transition-state theory on r²SCAN+rVV10 predicts that the reaction O-AlMe(OiPr)* + H2O → O-Al(OH)(OiPr)* + CH4 (co-reactant's ligand exchange; following O-H* + AlMe2(OiPr) → O-AlMe(OiPr)* + CH4; the grafted Al is bonded to one O and one OH of the surface) on α-cristobalite SiO₂(101) with single silanols (one OH per surface Si) at 4.9 per nm² (periodic surface cell, 1.63 nm²) (remark: this method missed its lab check on barriers; a lower path may exist) has a log10 k_ads→TS (k in s⁻¹) at 400 °C of 4.7. transition-state theory on rev-vdW-DF2//r²SCAN+rVV10 gives the reaction O-H* + SiH3(NiPr2) → O-SiH3* + HNiPr2 (first ligand exchange) on OH/H-terminated Si(100)-(2×1) (one of each per dimer, all OH on the same side of the dimer row) (slab area 1.18 nm² per cell) (remark: r2SCAN+rVV10 missed its lab check on barriers) a log10 surface reaction rate constant (s⁻¹, from the adsorbed state, 100 °C) of 7.4, a log10 surface reaction rate constant (s⁻¹, from the adsorbed state, 200 °C) of 8.4, a log10 surface reaction rate constant (s⁻¹, from the adsorbed state, 300 °C) of 9.0 and a log10 surface reaction rate constant (s⁻¹, from the adsorbed state, 400 °C) of 9.5. transition-state theory on rev-vdW-DF2//r²SCAN+rVV10 gives the reaction AsHC(CH3)3* → AsH2* + CH2C(CH3)2(g) (β-hydride elimination; the group's β H atom goes to the As atom that bore the alkyl) at the two atoms of one dimer (Ge-AsHC(CH3)3 and Ge-H) on otherwise hydrogen-terminated Si(001) 2x1 surface whose outermost substrate layer is Ge (periodic surface cell, 2.36 nm²) (remark: not checked against measurements; a lower path may exist; a structure isn't fully relaxed) a base-10 logarithm of the barrier-crossing rate constant in s⁻¹ at 400 °C of -0.6, a base-10 logarithm of the barrier-crossing rate constant in s⁻¹ at 600 °C of 2.7, a base-10 logarithm of the barrier-crossing rate constant in s⁻¹ at 800 °C of 4.9 and a base-10 logarithm of the barrier-crossing rate constant in s⁻¹ at 1000 °C of 6.4.